| formula | space group | system | theory | remark | net moment [μB per atom] |
|---|---|---|---|---|---|
| V4GeTe8 | F-43m | - | LDA | - | 0.32 |
| VWRhNi | Pmmm | on the lattice of VWRhPt | mBEEF | - | 0.01 |
| Al2RhFe | P4/mmm | - | TPSS | - | 0.08 |
| Cs2KCuF6 | Fm-3m | -0.8% biaxial strain in the (111) plane | HSE12 | - | 0.20 |
| MnBaSO | P21/m | +2% biaxial strain in the (010) plane | PBEsol | doubtful: it relaxed to a cell whose proportions differ from the given one's by over 8% | 0.00 |
| FeLiF4 | I-4 | - | PBEsol | - | 0.83 |
| Ca3Fe2CuO6 | C2/m | - | PBEsol | - | 0.47 |
| Ru2FeTa | P4/mmm | - | PBEsol+SOC | - | 0.44 |
| ZrV4S5Se5 | P3m1 | - | PBEsol+SOC | - | 0.25 |
| Fe2Pd3Zn | P4/mmm | - | LDA | - | 1.09 |
| RhCo4 | I4/m | +2% biaxial strain in the (001) plane, other dimensions held | PBEsol | - | 1.53 |
| AlNi2Pd | P4/mmm | - | WC | - | 0.16 |